Calculations on Ti3Os (Immm) with vdW-DF2 yield a DOS near EF (about ±0.2 eV) of 1.226 states/eV per atom and a mean carrier speed at the Fermi energy of 2.512 10⁵ m/s.
Calculations on Ba3P2O8 (R-3m) with r2SCAN yield an ε(0) of 14.
With PET-OMAD-S (machine-learned potential), we obtain for TiSe2 (Fd-3m) (remark: without LO-TO splitting) a highest optical phonon frequency at Γ of 295 cm-1.
Calculations on BeZn4SSe4 (R3m) with B3PW91 yield a theoretical lowest direct band-gap energy E_dir of 3.094 eV.
Calculations on RbCaBr3 (Pm-3m) with r2SCAN (remark: without LO-TO splitting) yield a highest optical phonon frequency at Γ of 213 cm-1.
With PBEsol, we obtain for GaSc2Au (Fm-3m) a formation energy per atom of -0.7 eV per atom.
Calculations on V2Co3 (I4/mmm) (at a pressure of 4 GPa) with r2SCAN yield a volume of 11 Å³ per atom.
With LDA, we obtain for Sn2GeSe6 (R-3) (remark: doubtful: the gap is so narrow that the bands may be inverted) an effective mass of electrons of 0.30 m0.